DFT results

(3-dimethylaminopropyl)dimethylindium adsorbed on amorphous InGaZnO4 with 6.9 OH per nm², coverage 0.86 per nm², intact by r²SCAN+rVV10 (remark: partly dissociated, with a bond stretched by over 18%; one small patch, and a learned potential made the glass; the surface is metastable, as it has a lower form; a bond of the surface opens) -> total Bader charge summed over the adsorbate atoms, net of nuclear charge 0.10 e, vacuum level shift upon adsorption 0.00 eV
Rh adatom on freestanding pristine 1H-MoS$_{2}$ monolayer, biaxially stretched by 6% by RPBE on r²SCAN+rVV10 geometries (remark: the same calculation in r2SCAN+rVV10 missed its lab check) -> binding energy at the most stable site, relative to the free atom (positive = bound) 2.50 eV, transition-state energy for penetration relative to the free atom -1.28 eV
stack of monoclinic HfO2(001) between TaC(001) electrodes, interface 2 by r²SCAN (remark: one small model of the interface) -> number of C-Hf bonds per unit area across the electrode/oxide interface 3.0 per nm², d$_{avg}$(C-Hf) across the electrode/oxide interface 2.36 Å, number of Ta-Hf bonds per unit area across the electrode/oxide interface 0.8 per nm², d$_{avg}$(Ta-Hf) across the electrode/oxide interface 3.08 Å, number of Ta-O bonds per unit area across the electrode/oxide interface 8.3 per nm², d$_{avg}$(Ta-O) across the electrode/oxide interface 2.20 Å
SiBr$_{2}$Cl$_{2}$ adspecies on the Si termination of tetragonal MoSi$_{2}$(112) by r²SCAN+rVV10//rev-vdW-DF2 (remark: the same calculation in rev-vdW-DF2 missed its lab check on binding energies) -> Gibbs free energy change on adsorption (harmonic) at 200 °C and 10 Pa 0.79 eV, Gibbs free energy change on adsorption (harmonic) at 300 °C and 10 Pa 1.05 eV, Gibbs free energy change on adsorption (harmonic) at 400 °C and 10 Pa 1.30 eV